According to r2SCAN, a Cr_Pd center in pyrite-type palladium pernitride in Pa-3 (on 1 of 16 sublattice sites) (remark: doubtful) has a substitution energy of -1.26 eV.

At the HSE06 level, a Ru_Ga center in NaCl-type gallium nitride (on 1 of 16 sublattice sites) (remark: doubtful: it includes the strain energy of another functional's geometry) shows a substitution energy of 1.95 eV.